| compound | theory | remark | result |
|---|---|---|---|
| Fm-3m Rh(100) on I-42m Cu2CdSnTe4(001) | r2SCAN+rVV10 | this method failed a lab check: work of separation | work per unit area to separate the interface into two free surfaces 2.83 J m-2 |
| HfSe3 (10-1) (P2_1/m)/AlInAs2 (100) (P-4m2) [zincblende (110)] interface | r2SCAN+rVV10 | - | work per unit area to separate the interface into two free surfaces 0.71 J m-2; minimum distance across the interface d_min 2.32 Å; interface dipole 1.10 eV |
| solid solution of copper in tungsten at a temperature of 450 K | r²SCAN | - | ΔG_seg (bulk → GB) -1.254 eV; strongest segregation energy -1.633 eV; volume change per solute atom -3.034 Å³ |
| BaGeO3 (001) (P2_12_12_1)/AgScSe2 (10-12) (P-3m1) interface | r2SCAN+rVV10 | - | work per unit area to separate the interface into two free surfaces 0.89 J m-2; minimum distance across the interface d_min 2.05 Å; interface dipole -2.65 eV |
| GeTe (100) (Fm-3m) on Si3N4 (10-10) (P6_3/m) | r2SCAN+rVV10 with HSE06 band edges | - | band offset VBM(GeTe) − VBM(Si3N4) 1.82 eV; band offset CBM(GeTe) − CBM(Si3N4) -3.69 eV |
| PdTe on GaP(001) | r2SCAN with HSE06 band edges | this method failed its lab check | electron injection barrier 1.21 eV; hole injection barrier 1.02 eV |
| VIr3 (110) (Pm-3m)/GeTe (11-20) (R3m) interface | r2SCAN+rVV10 | this method failed a lab check: work of separation | work per unit area to separate the interface into two free surfaces 3.02 J m-2 |
| AlGaAs2 (001) covered by AuIn2 | r2SCAN with HSE06 band edges | this method failed its lab check | electron injection barrier 1.21 eV; hole injection barrier 0.53 eV |
| Pm-3m LaCd(100) on P42/nmc ZrO2(001) | r2SCAN+rVV10 | - | minimum distance across the interface d_min 2.27 Å; interface dipole -1.13 eV |
| Ag (100) (Fm-3m) contact to Si3Ge (210) (P-4m2) [diamond structure (310)] | r2SCAN+rVV10 with HSE06 band edges | this method failed a lab check: a barrier's change between two metals on one substrate | electron injection barrier 0.57 eV; hole injection barrier 0.25 eV |
| Al2O3 with a crystalline IrV overlayer, with 7 O/nm² at the interface | r²SCAN | a learned potential made the glass; this method failed its lab check | effective work function 5.554 eV |
| KrF2 (101) (I4/mmm)/ZnSe (110) (F-43m) interface | r2SCAN+rVV10 | - | work per unit area to separate the interface into two free surfaces 1.68 J m-2; minimum distance across the interface d_min 1.85 Å; interface dipole 1.68 eV |
| Cr(110) on Ca-ended CaTiO3(010) (orthorhombic perovskite structure) | r2SCAN+rVV10 | - | equilibrium interfacial distance d0 1.22 Å |
| NiAl (110) (Pm-3m) contact to GaN (110) (F-43m) | r2SCAN+rVV10 with HSE06 band edges | this method failed a lab check: a barrier's change between two metals on one substrate | electron injection barrier 1.07 eV; hole injection barrier 1.94 eV |
| In (101) in contact with Hf-terminated orthorhombic perovskite-structured SrHfO3 (101) | r2SCAN+rVV10 with HSE06 band edges | - | electron injection barrier 2.19 eV |
| HfSiO4 with a largely disordered LaNb overlayer, with 2 O/nm² at the interface | r²SCAN | a learned potential made the glass; this method failed its lab check | effective work function 3.580 eV |